DFT results

With r2SCAN+D3(BJ), we obtain for W2Mo2S7Se [Pm] a directional harmonic mean hole mass ⟨1/mh*⟩⁻¹ of 0.729 m_0.